Simulation summary

We ran DFT-r2SCAN on Sr2Cu(BO3)2 (P21/c) (at 300 K) and found that its median MFP of heat-carrying phonons is 28 nm, its median v_g of heat-carrying phonons is 2.6 km s⁻¹ and its median lifetime of heat-carrying phonons is 9.2 ps. We ran DFT-r2SCAN on lithium niobate-type ZnGeO₃ (at 300 K) and found that its median MFP of heat-carrying phonons is 56 nm, its median v_g of heat-carrying phonons is 3.9 km s⁻¹ and its median lifetime of heat-carrying phonons is 13 ps. When Cu₂ZnSiTe₂S₂ (C2) (at 300 K) is calculated with DFT-r2SCAN, the median MFP of heat-carrying phonons is 120 nm, the median v_g of heat-carrying phonons is 2.4 km s⁻¹ and the median lifetime of heat-carrying phonons is 46 ps. When Ba₃Al₂N₄ (C2/c) (at 600 K) is calculated with DFT-r2SCAN, the median MFP of heat-carrying phonons is 1.5 nm, the median v_g of heat-carrying phonons is 2.0 km s⁻¹ and the median lifetime of heat-carrying phonons is 1.4 ps. We ran DFT-r2SCAN on CuZn₂MnS₄ (I-42m) (at 300 K) and found that its median MFP of heat-carrying phonons is 190 nm, its median v_g of heat-carrying phonons is 2.6 km s⁻¹ and its median lifetime of heat-carrying phonons is 73 ps. When Li₂Ga₂GeS₆ (Fdd2) (at 300 K) is calculated with DFT-r2SCAN, the median MFP of heat-carrying phonons is 18 nm, the median v_g of heat-carrying phonons is 2.1 km s⁻¹ and the median lifetime of heat-carrying phonons is 7.7 ps. We ran DFT-r2SCAN on Al₂GeO₄ (Ama2) (at 300 K) and found that its median MFP of heat-carrying phonons is 64 nm, its median v_g of heat-carrying phonons is 3.2 km s⁻¹ and its median lifetime of heat-carrying phonons is 18 ps. We ran DFT-r2SCAN on Ba₂LaAsO₆ (Fm-3m) (at 300 K) and found that its median MFP of heat-carrying phonons is 7.3 nm, its median v_g of heat-carrying phonons is 2.6 km s⁻¹ and its median lifetime of heat-carrying phonons is 4.0 ps.